Calculated properties

With HSE, we obtain for a neutral missing sulfur atom (next to 3 Cr and 1 Cu) in copper zinc chromium sulfide CuZnCr$_{4}$S$_{8}$ (I$\bar{4}$m2) (supercell size: 28 atoms) a N(E) within ~0.4 eV of E$_{F}$ of 0.065 states/eV per atom, a spin polarization around the Fermi energy of 86.57 %, a net spin magnetic moment per cell of 24 Bohr magnetons and a largest on-site spin moment of 2.980 Bohr magnetons.
Calculations on a phosphorus substitutional on nitrogen (next to 6 Ta) in ordered TaW$_{0.5}$Mo$_{0.5}$N$_{2}$ (P3m1) (site fraction 1/16) with SOGGA yield a N(E) within ~0.4 eV of E$_{F}$ of 0.307 states/eV per atom.
Calculations on a chlorine substitutional on tellurium in zirconium copper telluride Zr$_{6}$CuTe$_{2}$ (P31m) (site fraction 1/12) with GGA-PBEsol yield a N(E) within ~0.4 eV of E$_{F}$ of 0.715 states/eV per atom.
With r2SCAN+D3(BJ)-ATM, we obtain for a silver substitutional on ruthenium in intermetallic RuRh$_{4}$Al$_{5}$ (P4/mmm) (site fraction 1/4) a N(E) within ~0.4 eV of E$_{F}$ of 0.236 states/eV per atom.
With DFT-LDA, we obtain for a neutral C vacancy (site 8 of 9) in Ge5Si2C9 (Pm) (32-atom cell) a N(E) within ~0.4 eV of E$_{F}$ of 0.194 states/eV per atom.
Calculations on ZrPt$_{3}$Se$_{5}$Te$_{3}$ (P3m1) with optB88-vdW yield a N(E) within ~0.4 eV of E$_{F}$ of 0.334 states/eV per atom.
With optPBE-vdW, we obtain for Au substituting for Mg in Ba2MgAg7 (P-4m2) (1 in 4) a N(E) within ~0.4 eV of E$_{F}$ of 0.373 states/eV per atom.
With HSE12, we obtain for neutral interstitial strontium in strontium platinum nickel germanide Sr$_{2}$PtNi$_{3}$Ge$_{4}$ (P$\bar{4}$m2) (supercell size: 30 atoms) a N(E) within ~0.4 eV of E$_{F}$ of 0.290 states/eV per atom.
With r2SCAN+D3(BJ)-ATM+SOC, we obtain for A15 Mo3Sn (Pm-3n) a N(E) within ~0.4 eV of E$_{F}$ of 0.547 states/eV per atom.
With r2SCAN+SOC, we obtain for a hafnium substitutional on zirconium (8-fold site) in zirconium lead telluride Zr$_{5}$Pb$_{3}$Te (P6$_{3}$/mcm) (site fraction 1/20) a N(E) within ~0.4 eV of E$_{F}$ of 0.472 states/eV per atom.
With r²SCAN, we obtain for Mg3TiTa3N8 (R-3m) a N(E) within ~0.4 eV of E$_{F}$ of 0.167 states/eV per atom.
Calculations on a gallium substitutional on tin in intermetallic Sc$_{6}$PtSn$_{2}$ (P31m) (site fraction 1/12) with r2SCAN+SOC yield a N(E) within ~0.4 eV of E$_{F}$ of 1.119 states/eV per atom.
With DFT-LDA, we obtain for intermetallic InSnBi (F$\bar{4}$3m) (remark: doubtful) a N(E) within ~0.4 eV of E$_{F}$ of 0.280 states/eV per atom.
With AM05, we obtain for the vanadium ruthenium telluride V$_{3}$RuTe$_{6}$ (R$\bar{3}$) (remark: not the ground state) a N(E) within ~0.4 eV of E$_{F}$ of 0.910 states/eV per atom, a spin polarization around the Fermi energy of 55.07 % and a largest on-site spin moment of 1.670 Bohr magnetons.
With WC, we obtain for a cadmium substitutional on aluminum in intermetallic PdGa$_{4}$Al (I4/mcm) (dopant: Cd, 25%) (remark: doubtful) a N(E) within ~0.4 eV of E$_{F}$ of 0.297 states/eV per atom.
With r2SCAN+SOC, we obtain for intermetallic Ni$_{3}$ZnAl$_{2}$ (P4/mmm) a N(E) within ~0.4 eV of E$_{F}$ of 0.491 states/eV per atom.